Computed values

RuO4 adsorbed on a full inhibitor layer of butyltrihydroxysilane (bound by Si(nBu)(OH)3 + H* → SiC4H11O2* + H2O; 2.8 per nm²) on non-crystalline SiO₂ with 4.1 surface OH groups per square nanometer (slab cell with a surface area of 1.45 nm²) was studied in optB88-vdW//r²SCAN+rVV10 (remark: not checked against measurements; one patch of a glass that a learned potential made; the slab has a lower form), where its energy of molecular adsorption, with negative values meaning bound equals -0.51 eV.